When a Ga atom (bonded to 5 O; 2.40 Å from the defect) at interstitial H (charge -1; as a hydroxyl; nearest metals Ga at 2.4 Å, Ga at 2.4 Å, Ga at 2.5 Å, In at 2.6 Å and Ga at 3.1 Å) in a-InGaO (In:Ga = 1:2) is calculated with HSE06 on r2SCAN geometries (remark: such values missed their lab check; a learned potential made the glass; metals trap two of the electrons, and in HSE06 such forms are almost never as stable as charge +1; includes a lasting rearrangement of the glass; the sign means little, as η is near 1), the NQCC C_Q for Ga-71 is -17.5 MHz.
We ran LAK on r2SCAN geometries on a Ga atom (bonded to 4 O; 3.21 Å from the defect) at interstitial H (charge +1; as a hydroxyl; nearest metals Ga at 2.4 Å, Ga at 2.5 Å, Ga at 3.2 Å, Ga at 3.2 Å and In at 3.5 Å) in amorphous In-Ga-Zn oxide (In:Ga:Zn = 2:3:1) (remark: such values missed their lab check; a learned potential made the glass; includes a lasting rearrangement of the glass) and found that its NQCC C_Q for Ga-71 is 24.0 MHz.
We ran HSE06 on r2SCAN geometries on a Ga atom (bonded to 4 O; 2.54 Å from the defect) at two interstitial H from a split H2 (charge 0; as one H on metal and a hydroxyl; the metals nearest to either H are Ga at 1.6 Å, Ga at 2.4 Å, Ga at 2.5 Å, Zn at 2.8 Å and Ga at 3.0 Å) in amorphous Ga-Zn oxide (Ga:Zn = 5:1) (remark: such values missed their lab check; a learned potential made the glass) and found that its NQCC C_Q for Ga-71 is 20.3 MHz.
When a Ga atom (bonded to 4 O; to 5 O without the defect; 2.19 Å from the defect) at an O vacancy holding two H (charge 0; as two H on metals; the missing O was bonded to 3 Ga; nearest metals Ga at 1.9 Å, Ga at 2.2 Å, Ga at 2.6 Å, Ga at 2.7 Å and Ga at 2.9 Å) in amorphous Ga2O3 is calculated with LAK on r2SCAN geometries (remark: such values missed their lab check; a learned potential made the glass), the NQCC C_Q for Ga-71 is 28.5 MHz.
When a Ga atom (bonded to 5 O at 1.94 to 2.03 Å) in a-InGaO (In:Ga = 1:1) (pristine structure from quench run 8) is calculated with LAK on r2SCAN geometries (remark: such values missed their lab check; a learned potential made the glass), the NQCC C_Q for Ga-71 is 20.2 MHz.
When a Ga atom (bonded to 4 O; 3.10 Å from the defect) at interstitial H (charge +1; as a hydroxyl; nearest metals In at 2.7 Å, In at 2.7 Å, In at 2.8 Å, Ga at 3.1 Å and In at 3.5 Å) in a-InGaO (In:Ga = 3:1) is calculated with LAK on r2SCAN geometries (remark: such values missed their lab check; a learned potential made the glass), the NQCC C_Q for Ga-71 is -9.4 MHz.
We ran HSE06 on r2SCAN geometries on a Ga atom (with a share of the trapped electrons; neighbours O at 1.93, 1.98, 2.03 and 2.31 Å; nearest metal In at 2.86 Å; 1.43 Å from the defect) at an O vacancy (charge 0; the missing O was bonded to 1 In and 2 Ga; nearest metals Ga at 1.4 Å, In at 1.7 Å, Ga at 2.6 Å, Ga at 3.5 Å and Ga at 3.5 Å) in amorphous In-Ga oxide (In:Ga = 1:5) (remark: such values missed their lab check; a learned potential made the glass; includes a lasting rearrangement of the glass) and found that its NQCC C_Q for Ga-71 is -24.4 MHz and its ηQ is 0.47.
We ran HSE06 on r2SCAN geometries on a Ga atom (bonded to 4 O; 3.70 Å from the defect) at an O vacancy holding one H (charge +1; as H on metal; the missing O was bonded to 2 Ga and 2 Zn; nearest metals Ga at 2.2 Å, Zn at 2.4 Å, Ga at 2.4 Å, Zn at 2.6 Å and Ga at 3.5 Å) in a-GaZnO (Ga:Zn = 2:1) (remark: such values missed their lab check; a learned potential made the glass; the sign means little, as η is near 1) and found that its NQCC C_Q for Ga-71 is 14.3 MHz.
When a Ga atom (bonded to 4 O; 2.91 Å from the defect) at interstitial H (charge -1; as H on metal; nearest metals Zn at 1.6 Å, Ga at 1.8 Å, Ga at 2.4 Å, Ga at 2.8 Å and Ga at 2.9 Å) in amorphous indium gallium zinc oxide with an atomic ratio of In:Ga:Zn = 1:4:1 is calculated with HSE06 on r2SCAN geometries (remark: such values missed their lab check; a learned potential made the glass; usually not the lowest form at this charge; includes a lasting rearrangement of the glass), the NQCC C_Q for Ga-71 is -13.8 MHz.
We ran r2SCAN on a Ga atom (bonded to 4 O; 2.06 Å from the defect) at an O vacancy (charge 0; the missing O was bonded to 3 Ga; nearest metals Ga at 1.5 Å, Ga at 1.9 Å, Ga at 2.1 Å, Zn at 3.2 Å and Zn at 3.6 Å) in a-GaZnO (Ga:Zn = 1:1) (remark: such values missed their lab check; a learned potential made the glass; includes a lasting rearrangement of the glass) and found that its NQCC C_Q for Ga-71 is -13.8 MHz and its ηQ is 0.10.
We ran r2SCAN on a Ga atom (bonded to 4 O; 2.59 Å from the defect) at interstitial H (charge -1; as a hydroxyl; nearest metals Zn at 2.3 Å, Zn at 2.5 Å, Ga at 2.6 Å, Ga at 2.6 Å and Zn at 2.7 Å) in amorphous indium gallium zinc oxide with an atomic ratio of In:Ga:Zn = 1:3:6 (remark: such values missed their lab check; a learned potential made the glass; it may ionize in a larger cell; metals trap two of the electrons, and in HSE06 such forms are almost never as stable as charge +1) and found that its NQCC C_Q for Ga-71 is -18.1 MHz and its ηQ is 0.89.
We ran r2SCAN with semicore states on a Ga atom (bonded to 4 O at 1.80 to 1.91 Å) in amorphous indium gallium zinc oxide with an atomic ratio of In:Ga:Zn = 1:3:2 (pristine structure from quench run 8) (remark: such values missed their lab check; a learned potential made the glass) and found that its NQCC C_Q for Ga-71 is 23.4 MHz.
We ran HSE06 on r2SCAN geometries on a Ga atom (bonded to 5 O; 3.14 Å from the defect) at interstitial H (charge -1; as H on metal; nearest metals Ga at 1.5 Å, Zn at 2.3 Å, Ga at 3.1 Å, Ga at 3.2 Å and Ga at 3.2 Å) in amorphous indium gallium zinc oxide with an atomic ratio of In:Ga:Zn = 1:2:1 (remark: such values missed their lab check; a learned potential made the glass; usually not the lowest form at this charge) and found that its NQCC C_Q for Ga-71 is 11.5 MHz.
We ran LAK on r2SCAN geometries on a Ga atom (bonded to 4 O; 3.09 Å from the defect) at an O vacancy (charge +2; the missing O was bonded to 1 Ga and 3 Zn; nearest metals Zn at 2.0 Å, Zn at 2.4 Å, Zn at 2.6 Å, Ga at 2.6 Å and Zn at 3.0 Å) in a-GaZnO (Ga:Zn = 1:5) (remark: such values missed their lab check; a learned potential made the glass) and found that its NQCC C_Q for Ga-71 is -8.6 MHz.
We ran HSE06 on r2SCAN geometries on a Ga atom (bonded to 5 O; 3.75 Å from the defect) at interstitial H (charge -1; as H on metal; nearest metals Zn at 1.6 Å, Ga at 1.8 Å, In at 3.1 Å, In at 3.3 Å and In at 3.3 Å) in amorphous indium gallium zinc oxide with an atomic ratio of In:Ga:Zn = 3:1:1 (remark: such values missed their lab check; a learned potential made the glass; usually not the lowest form at this charge) and found that its NQCC C_Q for Ga-71 is -20.8 MHz.
When a Ga atom (bonded to 5 O at 1.86 to 2.06 Å) in a-InGaO (In:Ga = 2:1) (pristine structure from quench run 5) is calculated with r2SCAN with semicore states (remark: such values missed their lab check; a learned potential made the glass), the NQCC C_Q for Ga-71 is 14.1 MHz.